{"formula": "YScAlN3", "sg": "C2/m", "case": "at 3 GPa", "xc": "SCAN", "conduction-band effective mass [m_e]": 0.33}
{"formula": "Sc4In3N7", "sg": "R3m", "xc": "DFT (PBEsol)", "conduction-band effective mass [m_e]": 0.48}
{"formula": "HfSiO4", "sg": "P21/m", "xc": "DFT (r2SCAN)", "remark": "doubtful", "conduction-band effective mass [m_e]": 1.52}
{"formula": "CdZnAl4O8", "sg": "F-43m", "case": "at 20 GPa", "xc": "DFT (r2SCAN)", "conduction-band effective mass [m_e]": 0.38}
{"formula": "GaBP2", "sg": "P-4m2", "xc": "DFT (LDA)", "remark": "doubtful: the gap is so narrow that the bands may be inverted", "conduction-band effective mass [m_e]": 0.25}
{"formula": "Cs2RbAsBr6", "sg": "Fm-3m", "xc": "DFT (PBEsol)", "conduction-band effective mass [m_e]": 0.46}
{"formula": "Be2C", "sg": "Fm-3m", "xc": "DFT (r2SCAN)", "conduction-band effective mass [m_e]": 0.29}
{"formula": "Sn2GeSiO8", "sg": "Pmmm", "case": "-1.6% [100] uniaxial strain", "xc": "DFT (PBE)", "conduction-band effective mass [m_e]": 0.21}
{"formula": "calcium aluminum zirconium oxide (CaAl2ZrO6)", "sg": "R32", "xc": "rSCAN", "remark": "doubtful", "conduction-band effective mass [m_e]": 1.40}
{"formula": "YScGa6N8", "sg": "C2/m", "xc": "r2SCAN+D3(BJ)-ATM", "remark": "doubtful: the gap is so narrow that the bands may be inverted", "conduction-band effective mass [m_e]": 0.19}
{"formula": "Al4As3Sb", "sg": "R3m", "case": "pressurized to 4 GPa", "xc": "DFT (PBEsol)", "conduction-band effective mass [m_e]": 0.31}
{"formula": "beta-Sn3N4", "sg": "P63/m", "xc": "DFT (LDA)", "conduction-band effective mass [m_e]": 0.14}
{"formula": "beta-quartz SiO2", "experiment": "SiO2 (amorphous): electron mass 0.5 m_e (film, tunnelling effective mass, thermally grown thin oxide, Fowler-Nordheim tunnelling)", "xc": "DFT (PBE)", "conduction-band effective mass [m_e]": 0.51}
{"formula": "Ga5PAs4", "sg": "R3m", "xc": "PBE+D3(BJ)", "conduction-band effective mass [m_e]": 0.04}
{"formula": "strontium iodide (SrI2)", "sg": "Fm-3m", "case": "under biaxial strain of +1.5% in the (001) plane", "xc": "GLLB-SC", "remark": "doubtful", "conduction-band effective mass [m_e]": 0.52}
{"formula": "CdIn2Se2Te2", "sg": "C2", "case": "-3% [100] uniaxial strain", "xc": "PBEsol+D3(BJ)", "conduction-band effective mass [m_e]": 0.07}
{"formula": "yttrium scandium indium nitride (YSc2InN4)", "sg": "R3m", "case": "under biaxial strain of -3.6% in the (0001) plane", "xc": "DFT (PBEsol)", "conduction-band effective mass [m_e]": 0.36}
{"formula": "BaSrPbSnO6", "sg": "P3m1", "xc": "PBE+U", "conduction-band effective mass [m_e]": 0.44}
{"formula": "zirconium platinum nickel germanide (Zr2PtNiGe2)", "sg": "P-4m2", "xc": "r2SCAN+rVV10", "conduction-band effective mass [m_e]": 0.75}
{"formula": "indium aluminum selenide (InAlSe3)", "sg": "R-3c", "xc": "mBJ", "conduction-band effective mass [m_e]": 0.09}
{"formula": "Ge3Si3N8", "sg": "C2", "case": "under biaxial strain of +3% in the (100) plane", "xc": "DFT (PBEsol)", "conduction-band effective mass [m_e]": 0.32}
{"formula": "LiBiO3", "sg": "R-3c", "xc": "DFT (PBEsol)", "conduction-band effective mass [m_e]": 0.52}
{"formula": "magnesium cadmium zinc oxide (MgCd2ZnO4)", "sg": "Pm", "case": "[001] axis strained by +3%, remaining dimensions unchanged", "xc": "DFT (PBE)", "conduction-band effective mass [m_e]": 0.13}
{"formula": "sodium lanthanum titanium oxide (NaLaTi2O6)", "sg": "P4/mmm", "xc": "DFT (LDA)", "remark": "doubtful", "conduction-band effective mass [m_e]": 0.58}
{"formula": "γ-Ge3N4", "xc": "DFT (LDA)", "conduction-band effective mass [m_e]": 0.19}
{"formula": "scandium gallium oxide (ScGaO3)", "sg": "Cm", "case": "under biaxial strain of -2.4% in the (010) plane", "xc": "DFT (LDA)", "conduction-band effective mass [m_e]": 0.42}
{"formula": "Cd2ZnSe3", "sg": "I-4m2", "case": "+2% biaxial strain in the (001) plane", "xc": "DFT (PBE)", "conduction-band effective mass [m_e]": 0.06}
{"formula": "NaH2N", "sg": "P42/ncm", "xc": "PBE+D3(BJ)", "conduction-band effective mass [m_e]": 0.38}
{"formula": "Ga2Al2GeO8", "sg": "C2/m", "case": "pressurized to 6 GPa", "xc": "DFT (PBEsol)", "conduction-band effective mass [m_e]": 0.35}
{"formula": "hafnium zirconium titanium oxide (HfZrTi2O8)", "sg": "Pm", "xc": "RPBE", "conduction-band effective mass [m_e]": 1.02}
{"formula": "tantalum vanadium molybdenum oxide (TaVMoO8)", "sg": "Cm", "case": "+1% [001] uniaxial strain", "xc": "DFT (r2SCAN)", "conduction-band effective mass [m_e]": 1.27}
{"formula": "indium scandium aluminum oxide (InSc2AlO6)", "sg": "R3", "case": "under biaxial strain of +1.5% in the (0001) plane", "xc": "LAK", "conduction-band effective mass [m_e]": 0.52}